HSE predicts that SrEr2Te4 in R-3m (remark: 4f levels left out) has a calculated E_gap of 1.67 eV. r2SCANh gives Ba4W3S7 in Fm-3m a calculated E_gap of 1.58 eV.